First-principles data

polar Pca2₁ Hf$_{0.5}$Zr$_{0.5}$O$_2$ with cation-site fractions of 9.38% Sc and 9.38% V, mechanically free, single Hf$_{13}$Zr$_{13}$Sc$_3$V$_3$O$_{64}$ SQS, monodomain, long axis as 1, polarization as 3, sign of P taken from the fluorite reference / r2SCAN+rVV10 (remark: not checked against measurements; functionals disagree widely) / piezoelectric constant d33,f of a clamped film (along c): -4.04 pm/V
Cd-substituted wurtzite ZnO (25% cation-site substitution), single-domain (0001) epitaxial film, 0% biaxial strain, alloy modeled by one Zn$_{36}$Cd$_{12}$O$_{48}$ SQS / r2SCAN (remark: the same calculation in r2SCAN+rVV10 missed its lab check) / piezoelectric constant d33,f of a clamped film (along its normal): 7.56 pm/V